Compound  Space group  Functional  Result  experimental value
Zr₂TiO₃  P6̄  r2SCAN  average volume per atom 12 Å³/atom  -
LaCo₃  R3̄m  r2SCAN  density 7.24 g/cm3; formation energy ΔEcp relative to the most competing phases -16 meV atom⁻¹; cohesive energy per atom 4.56 eV per atom; D(EF) 0.81 per eV per atom  -
Ba₂S₃  Immm  PBE  average volume per atom 31 Å³/atom  -
Lu₂Co₇  R3̄m  r2SCAN  ΔHf -0.1 eV per atom  -
KBaMn2Bi3  I4/mmm  r2SCAN  highest magnetic moment on any atom 4.33 Bohr magnetons; Js 0.00 T; unsigned degree of spin polarisation at EF 0.0 %; ferromagnetic stabilization energy relative to the lowest competing magnetic order -247 meV per magnetic atom  -
Sr₂Ir₂In  C2/c  r2SCAN  average volume per atom 25 Å³/atom  -
UO₃  P1̄  r²SCAN+rVV10  rigidity modulus 42 GPa  -
Mn₂RhO₆  C2/m  LDA  highest magnetic moment on any atom 2.00 Bohr magnetons; Js 0.00 T; unsigned degree of spin polarisation at EF 0.0 %; ferromagnetic stabilization energy relative to the lowest competing magnetic order -28 meV per magnetic atom  -
La₆Pt₃Cd₂As₇  R3m  r2SCAN  net magnetization 0.0 μB/atom  -
BiAu₃I₆  R3  r²SCAN+rVV10  average volume per atom 38 Å³/atom  -
HfMo4Si3  C2/m  PBE  rigidity modulus 108 GPa; elastic modulus (E) 278 GPa  -
CsIr₂BiSb  I4mm  r2SCAN  average volume per atom 29 Å³/atom  -
La₂Pt₉B₆  R3̄m  PBE  net magnetization 0.0 μB/atom  -
LiLuP₂Se₆  P3̄1c  HSE06  calculated smallest valence-to-conduction band separation at the same k-point 2.80 eV  -
Sr₂NiFeO₆  P4/mmm  r2SCAN  density 5.84 g/cm3; formation energy ΔEcp relative to the most competing phases 71 meV atom⁻¹; cohesive energy per atom 5.04 eV per atom; D(EF) 0.33 per eV per atom  -
ZnAl₂S₄  I4̄  r²SCANh  calculated smallest valence-to-conduction band separation at the same k-point 4.36 eV; density 2.82 g/cm3; formation energy ΔEcp relative to the most competing phases -24 meV atom⁻¹  ZnAl2S4 (wurtzite, P63mc): density 2.727 g/cm³ (calculated from lattice parameters)